DFT results

[one-shot HSE06 on r2SCAN+rVV10 orbitals and geometries] a free-standing (100) film of 6 cation layers cut from polar orthorhombic (Pca21) Hf0.5Zr0.5O2, polar axis c, Hf and Zr in alternate planes, 1×2 cell, bare, doped with 1 Mg for Hf and 1 O vacancy per 51 Å² cell, dopants in the outermost cation layer at the face with the lower vacuum level before doping (remark: not checked against measurements): magnesium dissolution energy (rock-salt MgO in, monoclinic HfO₂ out) = 0.126 eV per Mg
[LDA on r2SCAN+rVV10 geometries] unsupported 6-cation-layer (001) slab cleaved from ferroelectric o-ZrO₂ (Pca21), polar axis ∥ c, 1×2 cell (53 Å²), per cell: 2 OH⁻ added on the (+) face, as many H⁺ on the (−) face, 1 mid-film Zr replaced by Mg, 1 O vacancy (remark: not checked against measurements; the doped film is only metastable; includes a rearrangement of a face): magnesium dissolution energy (rock-salt MgO in, monoclinic ZrO₂ out) = 0.763 eV per Mg